Calculated properties

1. CuLaSrSbO₆ [Pc, monoclinic]: r2SCAN+U quadrupole coupling size (La) 45.5 MHz, highest NQR line (La) 9.68 MHz, field gradient Vzz (Cu) -19.5 ×10²¹ V/m², field gradient's asymmetry (Cu) 0.06, quadrupole coupling size (Cu) 104 MHz, highest NQR line (Cu) 51.9 MHz
2. BaSrFe4O8 [P-31m]: r2SCAN+U mean Bader charge (Ba) 1.63 e, mean Bader charge (Sr) 1.67 e, mean Bader charge (Fe) 1.77 e, mean Bader charge (O) -1.30 e
3. Ce₂Br₂Cl₃ [C2/m, monoclinic]: r2SCAN+U mean Bader basin volume (Ce) 21.3 Å³, mean Bader basin volume (Br) 33.8 Å³, mean Bader basin volume (Cl) 26.9 Å³
4. BiCa₅ [Cmmm, orthorhombic]: r²SCAN states at the Fermi level 0.64 per eV per atom
5. C₄H₉N₄Sb [P1̄, triclinic]: r2SCAN+rVV10 nearest neighbours (C–H) 1.09 Å, nearest neighbours (N–N) 1.15 Å, nearest neighbours (C–N) 1.47 Å, nearest neighbours (Sb–N) 2.03 Å
6. NZP-type BaZr₄P₆O₂₄: r2SCAN+SOC valence spin splitting 0.00 meV, valence spin splitting coefficient α 0.00 eV Å, conduction spin splitting 0.00 meV, conduction spin splitting coefficient α 0.00 eV Å
7. Ca8NiAu2 [C2/m]: r²SCAN states at the Fermi level per eV per atom of its element (Ca 3d) 0.47, states at the Fermi level per eV per atom of its element (Ni 3d) 0.17, states at the Fermi level per eV per atom of its element (Au 5d) 0.028
8. Ti [Ibam, orthorhombic]: r²SCAN mean Bader basin volume (Ti) 17.3 Å³
9. NiIn4 [Im-3m]: r²SCAN mean Bader charge (Ni) -0.42 e, mean Bader charge (In) 0.10 e
10. CrCsP₂OS₆ [C2, monoclinic]: r2SCAN+rVV10 net moment 0.3 μB per atom
11. Ta2Ru5GaB2 [P4/mbm]: r²SCAN resistivity times mean free path along worst axis 49.6 ×10⁻¹⁶ Ω m²
12. Sn₉Mg₂Sr₃ [Immm, orthorhombic]: r²SCAN colour CIELAB (L*) 84, colour CIELAB (a*) 0.00, colour CIELAB (b*) 0.00, colour CIELAB (C*) 1